First-principles data

PBEsol predicts that cubic TaWMoIr (F-43m, no. 216) has a lowest optical phonon frequency at Γ (imaginary shown as negative) of 86.18 cm^-1.
PBEsol gives trigonal AgCuAl (P3m1, no. 156) (at the lattice parameters of NiCuAl) a room-temperature resistivity of 3.6 μΩ·cm.
r2SCAN+rVV10 gives tetragonal InGa2AlAs4 (P-42m, no. 111) (remark: doubtful: it includes the strain energy of another functional's geometry) a formation energy per atom of -0.44 eV atom⁻¹.
PBE predicts that hexagonal RuVN2 (P-6m2, no. 187) has a volume per atom of 9.4 Å³ per atom.
LDA gives TiNiSi (F-43m) (-1.2% uniaxial strain along [001]) (remark: doubtful) a harmonic average of the effective mass of holes over crystal directions of 1.062 m_e and an applied uniaxial stress (σ > 0 for tension) of -2.931 GPa.
PBE gives hexagonal LaAuGe (P63mc, no. 186) (ε_biax = -1.5% in the (0001) plane) (remark: doubtful) a DOS within ~0.2 eV of E_F of 0.218 states/eV per atom.
PBEsol predicts that zincblende ZnSe (F-43m, no. 216) (ε_biax = -1% in the (111) plane) has an isotropic aggregate V_S of 2.296 km/s and a Debye temperature from elastic wave velocities of 273.1 K. Measurements on unstrained ZnSe (F-43m) find a transverse speed of sound of 2.46 km/s and a Debye temperature of 273 K.
PBEsol gives hexagonal NaNbS2 (P63/mmc, no. 194) a Voigt–Reuss–Hill shear modulus of 52.93 GPa, a polycrystalline Young's modulus (Hill) of 131.0 GPa, an elastic tensor component C11 of 173.2 GPa, an elastic tensor component C12 of 52.07 GPa and an elastic tensor component C13 of 39.53 GPa.
LDA gives L12 Ni3Ge (at the lattice parameters of Ni3Si) a magnetic moment of 0.00 Bohr magnetons per atom.
HSE06@PBE gives cubic Ba2ZnWO6 (Fm-3m, no. 225) (P = 2 GPa) a calculated VBM–CBM gap of 4.89 eV.
PBEsol gives TaNbP2 (P-6m2) a DOS within ~0.2 eV of E_F of 0.176 states/eV per atom, an avg. Fermi velocity v_F of 3.515 10⁵ m/s, a Voigt–Reuss–Hill shear modulus of 128.4 GPa, a polycrystalline Young's modulus (Hill) of 319.3 GPa, an elastic tensor component C11 of 296.1 GPa and an elastic tensor component C12 of 121.2 GPa.
PBEsol predicts that AlB2N2P (I-4m2) (-3.6% uniaxial strain along [100], other dimensions held) has an average electron effective mass of 0.31 m_e.